First-principles data

Q: What does rev-vdW-DF2 give for the reaction C2H4* → 2 CH2* on Si-terminated ZrSi2(021) (axes c < a < b) (remark: not checked against measurements)?
A: The energy change of the surface reaction, each species adsorbed on its own is -0.09 eV.

Task: estimate the r2SCAN+rVV10 result for silicon at the selenium position (Si_Se) in cristobalite-like germanium diselenide (space group No. 122).
Answer: nearest-neighbour Si–Se distance, charge state +2 2.45 angstrom, displacement of Si from the lattice site in charge state +2 2.08 angstrom, nearest-neighbour Si–Ge distance, charge state +1 2.48 angstrom, displacement of Si from the lattice site in charge state +1 0.59 angstrom, nearest-neighbour Si–Ge distance, charge state 0 2.47 angstrom and displacement of Si from the lattice site in charge state 0 0.79 angstrom

Task: estimate the r2SCAN+rVV10 result for an N atom (in C7H14HfN3; bonded to 2 C and Hf; accepting an H bond from N) of the adsorbed product of the step N-Hf(C5H5)(NMe2)2* + N2H4 → N-Hf(C5H5)(NMe2)(NHNH2)* + HNMe2 (earlier: HfCp(NMe2)3 binds at N-H and loses NMe2 as HNMe2) on (0001) face of beta-Si3N4 bearing 6.0 NH2 and 6.0 NH species per square nanometre (coverage 0.67 per nm²) (remark: the product may have lower forms).
Answer: internuclear distance of the nitrogen-carbon bond 1.45 angstrom, internuclear distance of the nitrogen-hafnium bond 2.08 angstrom, H-to-acceptor distance in the hydrogen bond received from nitrogen 2.25 angstrom and vertical distance above the highest heavy atom of the adsorbate-free surface 2.6 angstrom

Task: estimate the optB88-vdW//rev-vdW-DF2 result for Si-terminated C54-TiSi2(111) with an adlayer of Ti atoms (1.36 nm² cell) (remark: not checked against measurements; lies above a mixture of thinner and denser layers in rev-vdW-DF2; the program warned about an electronic state; may be far too high, as forms that rebuild the surface were set aside).
Answer: E_f per adsorbate at 13.2 nm⁻² (average, referenced to bulk Ti) 0.04 eV

Q: What does r2SCAN-D4//ωB97X-D3(BJ) give for the reactant complex for gas-phase oxidative addition of CH3OH to Ru(CO)3 to give RuH(CH3O)(CO)3 (singlet) (remark: not checked against measurements)?
A: The H − H(separated reactants) at 298 K is -115.1 kJ/mol.

Q: What does rev-vdW-DF2 give for the reaction CHCCHCHC* → CCHCHC* + CH* on Si-terminated NbSi2(10-12) (remark: not checked against measurements)?
A: The energy change of the surface reaction, each species adsorbed on its own is -0.37 eV.

Q: What does r2SCAN+rVV10//rev-vdW-DF2 give for the reaction CH3CO* → CH2CO* + H* on Ru(10-15) (remark: the same calculation in rev-vdW-DF2 missed its lab check)?
A: The activation barrier relative to the adsorbed reactant is 0.32 eV.

Task: estimate the r2SCAN meta-GGA result for hydrogen in an interstitial position next to a substitutional bismuth dopant (H_i–Bi_Si) in silicon (charge 0, C3v symmetry, local vibrational mode: the highest of 2, mainly a stretch of Si-H).
Answer: mode kinetic energy fraction on the defect H 0.97, kinetic energy distribution (KED) fraction for one silicon atom 1.54 Å from the defect's hydrogen 0.03 and displacement angle θ relative to ⟨111⟩ (defect H) 0 degrees